First-principles data

Within r2SCAN, Cs4AuCuAs2 (C2/m) (at 6 gigapascals) is found to have a longest Cs–X distance (X = first-shell neighbor) of 4.073 Å and a volume change of -18.29 %. Within r2SCAN, Cs2SnBrCl3I2 (Fmm2) (+3% biaxial strain in the (100) plane) is found to have a longest Cs–X distance (X = first-shell neighbor) of 4.154 Å and an ε_⊥ (normal to the (100) plane) of -4.029 %. Within r2SCAN, Cs2CdS2 (Ibam) (-0.8% biaxial strain in the (010) plane) is found to have a longest Cs–X distance (X = first-shell neighbor) of 4.130 Å and an ε_⊥ (normal to the (010) plane) of 0.616 %.